DFT results

ωB97M-V/SMD//B3LYP-D4 predicts that the acetic acid attack in water that cleaves the W–O bond of a WO2(OH)-OWO2OH cluster used to model WO3 (plus 3 explicit H2O, etchant conc. 1 M, route beginning with attachment of the incoming group to the metal) (remark: this method missed its lab check; includes the metal's uptake of water; the metal may hold too few waters; forms with a further bridge, which can be much lower, were left out) has an activation free energy from the separated reactants to the first transition state (W–O bond formation) at 25 °C of -26.4 kJ/mol, a Gibbs energy change at 25 °C from the separated reactants to the first intermediate (bond uncleaved, metal bearing a new group other than water) of -43.1 kJ/mol, a Gibbs free energy change from the isolated reactants to the second transition state (hydrogen transfer) at 25 °C of -25.6 kJ/mol, a relative Gibbs energy ΔG of INT2 (bond uncleaved, incoming non-water group bound to the metal, 25 °C, separated reactants as zero) of -28.5 kJ/mol and a TS3 free energy vs. free reactants (W-O bond rupture, 25 °C) of -0.7 kJ/mol.